First-principles data

crystal	symmetry	case	functional	unit-cell edge length a [Å]	unit-cell edge length c [Å]	theoretical density [g/cm3]	⟨dNN⟩ [Å]	shortest bond length from Te to its first coordination sphere [Å]	longest center-to-vertex distance in the Te coordination polyhedron [Å]
rhombohedral RbScTe₂ (rubidium scandium telluride)	R3̄m	+1% uniaxial strain along [1-100]	DFT-r2SCAN	4.362	25.27	4.643	3.134	2.971	2.985